Calculated properties

compound, space group, case, method, remark, result
MgCdV2O7, C2, -, DFT (LDA), -, calculated band gap 2.6 eV
CsAgS, P-6m2, -, MS0, -, calculated smallest direct gap 0.860 eV
TiVTaS6, P3m1, lattice parameters set to TiSnTaS6 values, DFT (LDA), -, density of states within about 0.2 eV of the Fermi level 0.505 states/eV per atom; spin polarisation near the Fermi level 41.15 %; largest spin moment on one atom 1.082 μB
Mn2CoZn, P4mm, "ε_biax = +1.5% in the (100) plane, all other strains zero", PET-OMat-S (machine-learned potential), without LO-TO splitting, highest zone-center phonon 242 cm-1